DFT results

formula  symmetry  system  method  remark  result
Ba2SnTiO6  Amm2  -  PBEsol  -  cell length a 8.036 Å; cell length b 5.768 Å; lattice constant c 5.792 Å; mass per unit volume 6.645 g/cm3; mean distance to the closest neighbouring atom 2.118 Å; shortest Sn–X distance (X in the first shell) 2.040 Å
In2GaP3  Imm2, No. 44  -2.4% strain along [001], no Poisson relaxation  PET-OMat-S (machine-learned potential)  -  lowest optical-branch frequency at the BZ center (negative for an imaginary mode) 65.01 1/cm
In3PAs2  Cmc21  -  PET-MAD-S 1.6 (machine-learned potential)  without LO-TO splitting  highest Γ-point phonon frequency 311 1/cm
GaSe  -  two-dimensional structure  HSE03  -  calculated minimum direct band gap 2.598 eV